Computed values

Within AMSET without the carriers' screening of phonons (r2SCAN's bands fitted to HSE06's, with spin-orbit coupling), TlCuO (I-4m2) (temperature: 600, bands: hse06, carriers: holes, doping: 19) is found to have an AMSET thermopower at 600 K for 10¹⁹ cm⁻³ hole doping of 510 μV/K, an AMSET-calculated p-type power factor maximized over carrier concentration at 600 K of 9.4 μW/(cm K²), a (S²σ)_max for hole doping along the highest-PF axis (AMSET, T = 600 K) of 10.7 μW/(cm K²), a ratio of the maximum p-type power factor along the best axis to the worst-axis power factor at the same carrier concentration (AMSET, 600 K) of 1.5 and a peak p-type ZT at 600 K with an assumed lattice thermal conductivity of 0.39. Tl2PdAs4Se8 (P-1) was studied in r2SCAN+rVV10, where its volume equals 27.4 Å³ per atom. Cu$_2$Nb$_2$O$_{12}$Ti$_3$ (P2$_1$/c) was studied in HSE06, where its static dielectric constant κ equals 20.3. Fe$_2$Ni (I4/mmm) was studied in G0W0@PBEsol, where its electron lifetime at 2 eV (G0W0 on PBEsol) equals 2.1 fs, its PBEsol+G₀W₀ inelastic mean free path (IMFP) of 2 eV electrons equals 0.8 nm, its PBEsol+G₀W₀ inelastic mean free path (IMFP) of 5 eV electrons equals 1.2 nm, its G0W0/PBEsol hot-hole lifetime at 2 eV equals 2.6 fs, its hole inelastic mean free path at 2 eV (G0W0 on top of PBEsol) equals 0.5 nm and its PBEsol-based G₀W₀ electron inelastic mean free path ratio (majority over minority spin) at 2 eV equals 27.2. Within HSE06, CsZnGaSb$_2$ (I$\bar{4}$m2, tetragonal) is found to have a computed band gap of 0.00 eV. ordered ZnTe$_{0.5}$S$_{0.5}$ (Pna2$_1$) was studied in r2SCANh, where its net magnetic moment μ equals 0.00 μB per atom. Within Meep, on r2SCAN, La3Ru8B6 (Fmmm) is found to have an ER of the wire-grid polarizer (WGP) at 365 nm of 34.9 dB and a WGP transmittance at 365 nm of 64 %. CeS (Fm-3m) was studied in r2SCAN, where its elastic shear modulus equals 45 GPa and its E-modulus equals 112 GPa. BaCeKO$_6$Sb (F-43m) was studied in r2SCAN, where its computed band gap equals 2.23 eV. Cs2HgSnTe4 (I-42m) was studied in r2SCAN+rVV10, where its elastic shear modulus equals 10 GPa and its E-modulus equals 26 GPa. Within r2SCAN, from the optical spectrum, Re$_2$TiW$_5$ (R-3m) is found to have a Drude plasma frequency of 5.27 eV. Tl2ZrTa2WO11 (P-1) was studied in r2SCAN, where its elastic shear modulus equals 69 GPa and its E-modulus equals 181 GPa. Within r2SCAN, O$_3$TaTl (Fd-3m) is found to have an elastic shear modulus of 88 GPa and an E-modulus of 221 GPa. Ca$_3$Cd (P4$_2$/n) was studied in PBEsol, where its volume equals 34.2 Å³ per atom. Within HSE06, Be$_2$S$_3$Zn (Cmc2$_1$) is found to have a computed minimum vertical gap between the valence and conduction bands of 4.95 eV, a crystallographic density D$_x$ of 3.11 g/cm3 and a formation energy with respect to competing phases of 17 meV/atom. Within r2SCAN, the (0001) B$_3$Lu$_3$N surface (P-3m1) is found to have a surface energy per unit area of 1.39 J/m2. Within r2SCAN+U+rVV10, Cl$_{14}$Co$_7$O$_{24}$Si$_{12}$ (P-3) is found to have a formation energy from the elements of -2.31 eV atom⁻¹. SrCu2P2 (I4/mmm) was studied in r2SCAN, where its crystallographic density D$_x$ equals 5.53 g/cm3, its atomisation energy per atom equals 3.91 eV atom⁻¹ and its density of states at the Fermi energy equals 0.209 per eV per atom. Within r2SCAN, AlB$_8$Mg$_2$Sc (P6/mmm) is found to have a ρ(300 K) for 8 nm × 8 nm wire from r2SCAN of 19.1 uOhm cm. Within r2SCAN, LaNi$_{12}$ (I4/mmm) is found to have a crystallographic density D$_x$ of 8.80 g/cm3, a formation energy with respect to competing phases of 59 meV/atom, an atomisation energy per atom of 4.65 eV atom⁻¹ and a density of states at the Fermi energy of 1.13 per eV per atom. Within r2SCAN, Cu$_4$YZn (P-6m2) (spin-orbit: if heavy) is found to have a r2SCAN resistivity of a square wire of width 8 nm at 300 K, including any spin-orbit correction of 18.1 uOhm cm. Within HSE06, Ba2AuAs (Fm-3m) is found to have a computed band gap of 0.92 eV. AlLu$_3$O$_9$SiSr (P2$_1$/c) was studied in r2SCAN, where its bulk elastic modulus equals 117 GPa. Within r2SCAN, MoReGe3As (Cm) is found to have an elastic shear modulus of 104 GPa and an E-modulus of 256 GPa. copper(I) perrhenate (I-4) was studied in r2SCAN+U, where its computed band gap equals 2.21 eV. Within r2SCAN, Si3As2O9 (P-62c) is found to have a formation energy from the elements of -2.34 eV atom⁻¹. When PbSe (NaCl-type, Fm-3m) is measured, the electron mass is 0.048 m_e (density-of-states). Within HSE06 with spin-orbit coupling where it matters, over all directions, PbSe (I41/amd) is found to have an electron effective mass of 0.17 m0. Within r2SCAN+rVV10, the (01-12) Ag$_2$Te$_3$ surface (R-3m) is found to have a WF of 4.73 eV. Within r2SCAN, the (0001) BIr$_2$ surface (P6$_3$/mmc) is found to have a surface energy per unit area of 2.06 J/m2. Within r2SCAN+rVV10, B$_3$NaSi (R-3m) is found to have a bulk elastic modulus of 114 GPa. Within AMSET without the carriers' screening of phonons (r2SCAN's bands fitted to HSE06's, with spin-orbit coupling), HfSnTe3 (Fddd) (temperature: 600, bands: hse06, carriers: holes, doping: 19) is found to have an AMSET thermopower at 600 K for 10¹⁹ cm⁻³ hole doping of 413 μV/K, an AMSET-calculated p-type power factor maximized over carrier concentration at 600 K of 13.4 μW/(cm K²), a (S²σ)_max for hole doping along the highest-PF axis (AMSET, T = 600 K) of 19.3 μW/(cm K²), a ratio of the maximum p-type power factor along the best axis to the worst-axis power factor at the same carrier concentration (AMSET, 600 K) of 2.8 and a peak p-type ZT at 600 K with an assumed lattice thermal conductivity of 0.62. Within r2SCAN, the (110) AlNSc$_3$ surface (Pm-3m) is found to have a surface energy per unit area of 1.93 J/m2.